tetragonal AuBiOSe (space group P4/nmm, #129) by TASK → hole effective mass (harmonic mean over directions) 0.374 m₀
rhombohedral CaMgBiCl (space group R-3m, #166) by vdW-DF3-opt1 → hole effective mass (harmonic mean over directions) 0.303 m₀
monoclinic Mg2TaN3 (space group C2/c, #15) by DFT (r2SCAN) → hole effective mass (harmonic mean over directions) 0.615 m₀
tetragonal Mg2PbZnSe4 (space group I-42m, #121) by DFT (LDA) → hole effective mass (harmonic mean over directions) 0.697 m₀, G_VRH 4.98 GPa, VRH-averaged elastic modulus E 14.42 GPa, elastic modulus C11 73.20 GPa, elastic modulus C12 50.65 GPa
monoclinic ordered Sn0.25Ge0.75S2 (space group C2/m, #12) by r2SCAN+D3(BJ)-ATM+SOC (remark: doubtful) → hole effective mass (harmonic mean over directions) 0.622 m₀
rhombohedral BaSrNF (space group R3m, #160) by DFT (r2SCAN) (remark: doubtful) → hole effective mass (harmonic mean over directions) 5.520 m₀
CaMgSbH (space group P4/nmm) by LDA (VWN) (remark: doubtful: the gap is so narrow that the bands may be inverted) → hole effective mass (harmonic mean over directions) 0.435 m₀
tetragonal ordered Ba0.5Ca0.5MoO4 (space group I-4, #82) by DFT (r2SCAN) (remark: doubtful) → hole effective mass (harmonic mean over directions) 2.572 m₀